When CuSiS [P-3m1] is calculated with DFT (r2SCAN), the magnetic moment is 0.00 μB/atom. When CaFe2S4 [Pmna] is calculated with DFT (r2SCAN), the density is 2.82 g/cm³ and the cohesive energy is 4.36 eV/atom. When the barium manganese iron oxide BaMnFe3O7 [P21] is calculated with r2SCAN+U, the magnetic moment is 0.00 μB/atom. We ran r2SCAN+rVV10 on the thallium yttrium gold telluride Tl2YAuTe3 [P21/m] and found that its calculated band gap is 0.70 eV.